Calculated properties

LAK on r2SCAN geometries run on amorphous In-Zn oxide (In:Zn = 1:2), O atom (bonded to 2 In and 2 Zn; 3.14 Å from the defect) at interstitial H (charge +1; as a hydroxyl; nearest metals Zn at 2.3 Å, Zn at 2.4 Å, Zn at 2.5 Å, In at 2.6 Å and Zn at 2.7 Å) (remark: such values missed their lab check; a learned potential made the glass; includes a lasting rearrangement of the glass) finished: ¹⁷O quadrupolar coupling constant C_Q = 2.42 MHz
r2SCAN run on Si vacancy with added 4 H near the interface of Si3N4 on Si(001), 3.8 Å into the Si from interface 1 (remark: one site in one model; the defect moves or rebonds away from this site; includes a wider rearrangement of the stack; not checked against measurements) finished: binding energy of 4 H atoms with respect to free atoms, positive for bound, Fermi level at the Si conduction-band edge = 11.73 eV
HSE06 on r2SCAN geometries run on amorphous oxide with a metal composition of In:Ga:Zn = 2:3:1, O atom (bonded to 2 In and 1 Zn; 3.81 Å from the defect) at interstitial H (charge -1; as H on metal; nearest metals In at 2.0 Å, In at 2.0 Å, Ga at 2.6 Å, Zn at 3.2 Å and In at 3.3 Å) (remark: such values missed their lab check; a learned potential made the glass; usually not the lowest form at this charge) finished: ¹⁷O quadrupolar coupling constant C_Q = 6.11 MHz
r2SCAN on r2SCAN+rVV10 geometries run on bare Si0.5Ge0.5(100), with buckled dimers (p(2×2)), Cl atom (bonded to Hf; one of 2 alike) of intact adsorbed HfCl4, coverage 0.82 per nm² (remark: one random arrangement of the alloy) finished: ground-state q_Bader(Cl) = -0.57 e
r2SCAN on rescaled PBEsol geometries run on nickel [No. 225], freestanding [111]-oriented nanowire, 0.56 nm in diameter,, 14 atoms per repeat (remark: this method missed its lab check on elements' work functions) finished: electron work function = 4.09 eV
PBEsol on r2SCAN geometries run on iridium monosilicide [No. 62], Rh diffusing by the vacancy mechanism, on Ir's site, paired with a vacancy of Ir, axes b < a < c (remark: not checked against measurements) finished: binding energy of the solute–vacancy pair (positive values mean binding) = 0.01 eV
B3LYP-D4/C-PCM run on first transition state in the aqueous oxidation of the Ge-Si bond of GeH2(OH)-SiH3 (a cluster model of SiGe) by H2O2 with HCl, 3 further explicit waters, etchant at 1 mol/L, its parts already together, multistep oxidation; at this point: Si-O forms and H transfer finished: Ge-Si bond distance (bond to the leaving group) = 2.540 Å, absolute value of the imaginary frequency = 535 cm-1
r2SCAN run on fluorinated (-111) surface of monoclinic HfO2 with 18.3 fluorine atoms per square nanometer, one impact of a neutral 75 eV Ar atom, incident along the normal, aimed at a point 0.1 Å from the highest Hf atom, on a line that passes 0.54 Å from F 1.8 Å above the top and 0.10 Å from Hf at the top, slab at 0 K (remark: not checked against measurements; one trajectory, not a mean) finished: net energy change of the relaxed slab plus any departed species at rest, relative to the pristine slab and the free projectile = 7.66 eV
HISS run on regular Si-Si bond with added NH near the interface of SiO2 on Si(001), 0.2 Å into the amorphous SiO2 from interface 2 (remark: one site in one model; a lower structure may be missing; not checked against measurements) finished: NH binding energy (positive = bound) vs. the free radical, charge state 0 before and after = 4.53 eV, binding energy (positive if bound) relative to a free NH radical, Fermi level at the VBM of Si = 4.53 eV, E_b (>0 bound, free NH radical reference) at midgap E_F of Si = 4.53 eV, E_b (>0 bound, free NH radical reference) with E_F at the CBM of Si = 4.53 eV
r2SCAN run on amorphous oxide of In and Zn in the atomic ratio 1:5, O atom (bonded to 4 Zn; 3.90 Å from the defect) at an O vacancy (charge 0; the missing O was bonded to 1 In and 3 Zn; nearest metals Zn at 1.6 Å, Zn at 2.1 Å, Zn at 2.3 Å, In at 2.6 Å and Zn at 3.3 Å) (remark: not checked against measurements; a learned potential made the glass; with the core hole its sign may differ) finished: O 1s BE shift (initial state only) vs. mean O BE of the defect-free film = 0.46 eV, O 1s BE shift (initial state only, same atom, defective minus pristine) = 0.10 eV
r2SCAN+rVV10 run on otherwise clean Ge(001)-(2×1) surface, reaction SnH2* → SnH* + H* (decomposition of an adsorbed fragment; the group's H moves to a surface Ge atom that is two bonds from its site) bridging the two atoms of one dimer (Ge and Ge), 2.56 nm² cell (remark: not checked against measurements) finished: reaction energy = -0.98 eV
r2SCAN run on amorphous In-Ga-Zn oxide (In:Ga:Zn = 2:1:3), O atom (of a hydroxyl; neighbours Zn at 2.12 Å (which has 4 O), In at 2.24 Å (6 O), In at 2.26 Å (5 O); H at 1.006 Å; 1.01 Å from the defect) at interstitial H (charge -1; as a hydroxyl; nearest metals Zn at 2.6 Å, Zn at 2.6 Å, In at 2.6 Å, In at 2.8 Å and In at 2.8 Å) (remark: such values missed their lab check; a learned potential made the glass; it may ionize in a larger cell; metals trap two of the electrons, and in HSE06 such forms are almost never as stable as charge +1; includes a lasting rearrangement of the glass) finished: ¹⁷O quadrupolar coupling constant C_Q = -3.77 MHz, asymmetry parameter η of the electric field gradient tensor = 0.74
RPBE-D3(0) on r2SCAN+rVV10 geometries run on one O2 molecule on a freestanding single h-BN layer with a triangular 6B+3N vacancy cluster whose 9 rim atoms are each mono-H-terminated, in its physisorption well finished: total spin magnetic moment = 2 μ_B
rev-vdW-DF2 run on Al(N(CH3)2)3 adsorbed on Al/Ni-terminated NiAl(110) precovered with 2.4 Me-amd per nm², 1.64 nm² cell, Me-amd: N,N'-dimethylacetamidinate (remark: this method missed its lab check on clean surfaces) finished: adsorption energy E_ads (negative = bound) = -1.41 eV, adsorption energy difference from the bare surface (positive if weaker) = 1.16 eV
LAK on r2SCAN geometries run on amorphous oxide of Ga and Zn in the atomic ratio 1:5, O atom (bonded to 1 Ga and 3 Zn; 3.97 Å from the defect) at an O vacancy with one H 2.3 Å away (charge -1; as H on metal; the missing O was bonded to 1 Ga and 3 Zn; the metals nearest to the vacant site are Zn at 1.3 Å, Ga at 1.5 Å, Zn at 2.0 Å, Zn at 2.4 Å and Zn at 3.5 Å) (remark: such values missed their lab check; a learned potential made the glass; metals trap two of the electrons, and in HSE06 such forms are almost never as stable as charge +1) finished: ¹⁷O quadrupolar coupling constant C_Q = 4.56 MHz
r2SCAN run on scandium nitride [No. 225], in tension along [111], other stresses relaxed (remark: not checked against measurements; in r2SCAN an instability sets in before the peak) finished: engineering tensile strain at peak stress = 37.5 %